Compound  Symmetry  Theory  Result
GaAl3As2PSb  Pm  r2SCAN  average distance d_avg from Al to the 4 nearest atoms 2.493 Å
Cu2AlGaS2Se2  C2  HSE06  average distance d_avg from Al to the 4 nearest atoms 2.334 Å; average distance d_avg from Ga to the 4 nearest atoms 2.359 Å
Ca3Al2As4  C2/c  r2SCAN  average distance d_avg from Al to the 4 nearest atoms 2.470 Å
AlIn3SnO8  Cm  r2SCAN  average distance d_avg from Al to the 4 nearest atoms 1.811 Å
Al2Ga2PAsSb2  Amm2  r2SCAN  average distance d_avg from Al to the 4 nearest atoms 2.542 Å
AlIn3Si2S2  C2  r2SCAN  average distance d_avg from Al to the 4 nearest atoms 2.398 Å; average distance d_avg from In to the 4 nearest atoms 2.616 Å
In3Al2Sb5  Cm  r2SCAN  average distance d_avg from Al to the 4 nearest atoms 2.691 Å
Al2SSe2  Cc  r2SCAN  average distance d_avg from Al to the 4 nearest atoms 2.371 Å
In2AlGaB2P6  P1  HSE06  average distance d_avg from Al to the 4 nearest atoms 2.350 Å